(110)-oriented Ni₃Cu surface (space group P4/mmm, No. 123), 8.7 Å thick layer
functional: r2SCAN+rVV10
average DOS within approximately ±0.2 eV of the Fermi level: 1.074 states/eV per atom
spin polarisation near the Fermi level: -74.93 %
maximum spin magnetic moment on a single atom: 0.870 μ_B

(11-20)-oriented LaPd₂Ga surface (space group R-3m, No. 166), 6.6 Å thick layer
functional: r2SCAN+SOC
average DOS within approximately ±0.2 eV of the Fermi level: 0.571 states/eV per atom

(010)-oriented LaSbP₂ surface (space group Cm, No. 8), 7.9 Å thick layer
functional: LAK
E_vac − E_CBM: 4.35 eV

LaYGa₂O₆ (space group R32, No. 155)
functional: SevenNet-0 (machine-learned potential)
largest normal-mode wavenumber at the simulation cell's Brillouin-zone center: 658.3 cm⁻¹

(100)-oriented Pt₄Cu₃Al surface (space group C2/m, No. 12), 3.9 Å thick layer
functional: EAM (force field)
surface energy γ: 2.36 J/m²

(11-20)-oriented Ti₃Ru₄Zn surface (space group R-3m, No. 166), 4.3 Å thick layer
functional: DFT-r2SCAN
WF: 4.53 eV

La₆SnSb (space group P4/mmm, No. 123), V_Sn×, pure-element reservoirs, 32-atom supercell
functional: DFT-PBEsol
formation energy: 3.60 eV

Bi2S3O12 (space group C2/c)
functional: SevenNet-l3i5+D3(BJ) (machine-learned potential)
heat of formation: -1.45 eV per atom
measured: Bi2S3O12 (phase not stated): formation enthalpy -2544.3 kJ/mol (298 K)